A Ga atom (bonded to 4 O; 1.99 Å from the defect) at an O vacancy (charge +2; the missing O was bonded to 1 In and 2 Ga; nearest metals Ga at 1.9 Å, Ga at 2.0 Å, In at 2.6 Å, In at 3.0 Å and Zn at 3.5 Å) in low-density amorphous structure of InGaZnO4 at 5.24 grams per cubic centimetre was studied in DFT (r2SCAN) (remark: not checked against measurements; a learned potential made the glass; without the cell's charged background, about 0.2 eV higher per unit of positive charge; with the core hole its sign may differ), where its Ga 1s binding energy shift in the initial-state approximation, relative to the Ga mean in the pristine film equals 0.77 eV and its initial-state gallium 1s core-electron binding energy minus that of the same atom without the defect equals 0.76 eV.